First-principles data

r2SCAN+rVV10 on rev-vdW-DF2 geometries run on bare Cu(110), ordered monolayer of the phosphonic acid C12H27O3P (R-PO(OH)2 → RPO3H* + ½ H2, R = dodecyl), 3.72 molecules per nm², 1 per cell (remark: this kind of calculation missed its lab check; such changes were mostly too negative; a thicker slab binds a little more weakly) finished: work function change upon coating = -0.65 eV